amorphous In-Zn mixed oxide with a molar In-to-Zn ratio of 1:1, Zn atom (bonded to 4 O at 1.90 to 2.06 Å), quenched, defect-free, sample ID 5
functional: HSE06 on r2SCAN geometries
remark: such values missed their lab check; a learned potential made the glass
⁶⁷Zn C_Q: -24.7 MHz

amorphous Ga-Zn mixed oxide with a molar Ga-to-Zn ratio of 1:5, Zn atom (bonded to 4 O; 1.99 Å from the defect) at an O vacancy (charge +2; the missing O was bonded to 1 Ga and 3 Zn; nearest metals Zn at 2.0 Å, Zn at 2.4 Å, Zn at 2.6 Å, Ga at 2.6 Å and Zn at 3.0 Å)
functional: HSE06 on r2SCAN geometries
remark: such values missed their lab check; a learned potential made the glass
⁶⁷Zn C_Q: -12.9 MHz

amorphous InGaZnO4 (cooled at 3 K/ps), Zn atom (bonded to 5 O at 1.91 to 2.43 Å), defect-free, quenched sample 6
functional: DFT-r2SCAN
remark: such values missed their lab check; a learned potential made the glass
⁶⁷Zn C_Q: -33.0 MHz
quadrupolar asymmetry parameter ηQ: 0.60

a-In–Ga–Zn–O with cation ratio In:Ga:Zn = 2:1:3, Zn atom (bonded to 4 O at 1.94 to 2.05 Å), quenched, defect-free, sample ID 6
functional: HSE06 on r2SCAN geometries
remark: such values missed their lab check; a learned potential made the glass
⁶⁷Zn C_Q: 23.8 MHz

amorphous In-Zn mixed oxide with a molar In-to-Zn ratio of 1:2, Zn atom (bonded to 4 O and 1 H; to 4 O without the defect; 1.96 Å from the defect) at interstitial H (charge -1; as H on metal; nearest metals Zn at 1.7 Å, Zn at 2.0 Å, In at 2.0 Å, In at 2.8 Å and Zn at 3.3 Å)
functional: DFT-r2SCAN
remark: such values missed their lab check; a learned potential made the glass; it may ionize in a larger cell; usually not the lowest form at this charge
⁶⁷Zn C_Q: -18.5 MHz
quadrupolar asymmetry parameter ηQ: 0.55

amorphous Ga-Zn oxide (Ga:Zn = 1:2), Zn atom (bonded to 5 O; to 4 O without the defect; 2.41 Å from the defect) at an O vacancy holding two H (charge +2; as one H on metal and a hydroxyl; the missing O was bonded to 4 Zn; nearest metals Zn at 1.8 Å, Zn at 1.9 Å, Zn at 2.1 Å, Zn at 2.4 Å and Zn at 3.4 Å)
functional: LAK on r2SCAN geometries
remark: such values missed their lab check; a learned potential made the glass
⁶⁷Zn C_Q: -15.6 MHz

a-In–Ga–Zn–O with cation ratio In:Ga:Zn = 3:2:1, Zn atom (bonded to 4 O; 3.93 Å from the defect) at interstitial H (charge +1; as a hydroxyl; nearest metals Ga at 2.3 Å, Zn at 2.5 Å, Ga at 2.7 Å, In at 2.7 Å and Ga at 3.0 Å)
functional: LAK on r2SCAN geometries
remark: such values missed their lab check; a learned potential made the glass; the sign means little, as η is near 1
⁶⁷Zn C_Q: -20.1 MHz

amorphous In-Ga-Zn oxide (In:Ga:Zn = 5:1:6), Zn atom (bonded to 4 O at 1.94 to 2.05 Å), defect-free, quenched sample 7
functional: HSE06 on r2SCAN geometries
remark: such values missed their lab check; a learned potential made the glass
⁶⁷Zn C_Q: 29.9 MHz

amorphous In-Zn mixed oxide with a molar In-to-Zn ratio of 1:5, Zn atom (bonded to 4 O; 2.90 Å from the defect) at an O vacancy holding two H (charge +2; as one H on metal and a hydroxyl; the missing O was bonded to 4 Zn; nearest metals Zn at 1.7 Å, Zn at 2.0 Å, Zn at 2.2 Å, Zn at 2.6 Å and In at 3.1 Å)
functional: LAK on r2SCAN geometries
remark: such values missed their lab check; a learned potential made the glass; includes a lasting rearrangement of the glass
⁶⁷Zn C_Q: 31.5 MHz

amorphous In-Zn mixed oxide with a molar In-to-Zn ratio of 5:1, Zn atom (bonded to 5 O; 2.78 Å from the defect) at interstitial H (charge +1; as a hydroxyl; nearest metals In at 2.4 Å, In at 2.6 Å, Zn at 2.8 Å, In at 2.8 Å and In at 2.8 Å)
functional: HSE06 on r2SCAN geometries
remark: such values missed their lab check; a learned potential made the glass; the sign means little, as η is near 1
⁶⁷Zn C_Q: 26.2 MHz

a-In–Ga–Zn–O with cation ratio In:Ga:Zn = 2:3:1, Zn atom (bonded to 5 O; 3.39 Å from the defect) at an O vacancy (charge 0; the missing O was bonded to 3 In; nearest metals In at 1.8 Å, In at 2.0 Å, In at 2.5 Å, Zn at 3.4 Å and Ga at 3.5 Å)
functional: DFT-r2SCAN
remark: such values missed their lab check; a learned potential made the glass; the sign means little, as η is near 1
⁶⁷Zn C_Q: -12.1 MHz
quadrupolar asymmetry parameter ηQ: 0.92

a-In–Ga–Zn–O with cation ratio In:Ga:Zn = 2:1:2, Zn atom (bonded to 4 O; 3.63 Å from the defect) at an O vacancy (charge +2; the missing O was bonded to 3 In and 1 Zn; nearest metals Zn at 2.0 Å, In at 2.2 Å, In at 2.6 Å, Zn at 2.8 Å and In at 3.2 Å)
functional: LAK on r2SCAN geometries
remark: such values missed their lab check; a learned potential made the glass; the sign means little, as η is near 1
⁶⁷Zn C_Q: 21.2 MHz